{"formula": "Se2 Sn1 Zn1", "sg": "R3m", "xc": "MACE-MPA-0+D3(BJ) (machine-learned potential)", "remark": "without LO-TO splitting", "highest optical phonon frequency at Γ [1/cm]": 220}
{"formula": "PtNiGeSi", "sg": "Pmn21", "case": "(010) surface, 10.8 Å film", "xc": "PBEsol", "electronic density of states at the Fermi level N(E_F) [states/eV per atom]": 0.342}
{"formula": "Cd1 O1 (110) surface", "sg": "F4̄3m", "case": "film thickness 14.2 Å", "xc": "HSE06", "computed electronic band gap [eV]": 1.32, "expt.": "bulk Cd1 O1 (rock-salt, Fm-3m): band gap 0.8 eV (298 K, indirect)"}
{"formula": "rutile-type SiO₂ (001) surface", "case": "film thickness 6.7 Å", "xc": "PBE", "mean distance to the closest neighbouring atom [angstrom]": 1.715, "distance between the top and bottom atomic planes of the slab [angstrom]": 5.641, "smallest interatomic separation [angstrom]": 1.665}
{"formula": "Ta1 W1 (100) surface", "sg": "Cmmm", "case": "film thickness 14.4 Å", "xc": "PBEsol", "near-Fermi-level density of states (DOS, window half-width ≈ 0.2 eV) [states/eV per atom]": 0.931}
{"formula": "SiGe2P4", "sg": "P21/m", "xc": "PBE", "volume per atom [Å³/atom]": 23.5}
{"formula": "Au2 Ba1 O4 Pb1 (010) surface", "sg": "C2/m", "case": "film thickness 5.7 Å", "xc": "PBE", "near-Fermi-level density of states (DOS, window half-width ≈ 0.2 eV) [states/eV per atom]": 0.601}
{"formula": "Au1 Cd1 Sn2", "sg": "P3̄m1", "case": "Pb-on-Cd substitution, 1-in-9 replacement", "xc": "r2SCAN+rVV10", "near-Fermi-level density of states (DOS, window half-width ≈ 0.4 eV) [states/eV per atom]": 0.334}
{"formula": "CdHgZnTe3", "sg": "Imm2", "case": "(100) surface, 4.5 Å film", "xc": "RPBE", "remark": "doubtful: it includes the strain energy of another functional's geometry", "surface formation energy [J m-2]": 0.08}
{"formula": "Ag1 Au1 Cd2 Sb2", "sg": "R3m", "xc": "PBE", "a-axis length [angstrom]": 4.722, "unit-cell parameter c [angstrom]": 23.13, "density [g/cm^3]": 8.624, "mean distance to the closest neighbouring atom [angstrom]": 2.888, "smallest interatomic separation [angstrom]": 2.887}
{"formula": "S2 Zr1 (001) surface", "sg": "P2₁/c", "case": "film thickness 6.2 Å", "xc": "HSE06@PBE", "computed electronic band gap [eV]": 2.18, "expt.": "S2 Zr1 (P-3m1): band gap 1.68 eV (n-type)"}
{"formula": "O6 Sr2 Ti1 Zr1", "sg": "I4/m", "xc": "HSE06", "computed largest gap near E_F [eV]": 4.188, "computed energy of the lowest unoccupied state relative to the highest occupied state [eV]": 4.188}
{"formula": "Al1 Nb1 O4 (010) surface", "sg": "Cmmm", "case": "film thickness 9.7 Å", "xc": "HSE06@PBE", "valence band maximum below the vacuum level [eV]": 8.24}
{"formula": "Hf1 Se1 Te1", "sg": "P2/m", "case": "freestanding sheet, 2L", "xc": "PBE+D3(BJ)", "mean distance to the closest neighbouring atom [angstrom]": 2.736, "out-of-plane distance between the outermost atoms [angstrom]": 10.17, "mean layer spacing [angstrom]": 6.444}
{"formula": "As1 Ga2 N1", "sg": "P4̄m2", "case": "neutral antisite Ga on the As sublattice, 32-atom supercell, referenced to the pure elements", "xc": "LDA", "remark": "doubtful: it includes the strain energy of another functional's geometry", "formation energy E_f [eV]": 1.20}
{"formula": "Pb1 S1 Sn1 Te1", "sg": "R3m", "xc": "PW91", "remark": "doubtful: it includes the strain energy of another functional's geometry", "formation energy from the elements [eV/atom]": -0.40}